Crystal	System	Functional	Remark	log10 of the reaction rate per free site in s⁻¹ from the gas at 1 Torr and 400 °C	log10 of the reaction rate per free site in s⁻¹ from the gas at 1 Torr and 600 °C	log10 of the reaction rate per free site in s⁻¹ from the gas at 1 Torr and 800 °C	log10 of the reaction rate per free site in s⁻¹ from the gas at 1 Torr and 1000 °C
F-covered Si(111)	reaction H2(g) + F* → H* + HF(g) (exchange with a surface group; the two bonds swap partners) at a surface Si atom, 1.15 nm² simulation cell	transition-state theory on HSE06-D3(BJ)//r²SCAN+rVV10 with a CCSD(T) cluster correction	not checked against measurements	-13.9	-9.8	-7.1	-5.3